amorphous In-Zn mixed oxide with a molar In-to-Zn ratio of 1:2, O atom (bonded to 4 Zn; 3.13 Å from the defect) at an O vacancy (charge 0; the missing O was bonded to 1 In and 3 Zn; nearest metals Zn at 1.6 Å, In at 1.6 Å, Zn at 2.2 Å, Zn at 2.8 Å and In at 3.3 Å) / r²SCAN (remark: not checked against measurements; a learned potential made the glass; it may ionize in a larger cell; with the core hole its sign may differ) / initial-state O 1s core-level binding energy shift relative to the O average in the defect-free film 0.39 eV / initial-state chemical shift of the O 1s XPS binding energy from the same atom's defect-free value -0.09 eV